First-principles data

| formula | space group | case | theory | energy relative to the unstrained cell [meV/atom] | mean in-plane stress, positive in tension [GPa] |
|---|---|---|---|---|---|
| monoclinic Ba6Se4S | C2/m, No. 12 | +2% equibiaxial strain in (100), other strain components zero | PET-OMat-S (machine-learned potential) | 6.493 | 1.258 |